Simulation summary

- reaction MoFCl3(g) + e⁻ → MoCl3(g) + F⁻(g): r2SCAN-D4//ωB97X-D3(BJ) (remark: not checked against measurements) reaction threshold energy from thermochemistry at 0 K 1.58 eV
- the gas-phase reaction SiHMe(OEt)2 → SiHMe(OH)(OEt) + C2H4: ωB97M-V//PBE0-D3(BJ) (remark: not checked against measurements) enthalpy of reaction at 298 K 57.0 kJ/mol, ΔG_rxn at 298 K and 1 bar 9 kJ/mol, ΔG_rxn at 500 K and 1 bar -26 kJ/mol, ΔG_rxn at 700 K and 1 bar -60 kJ/mol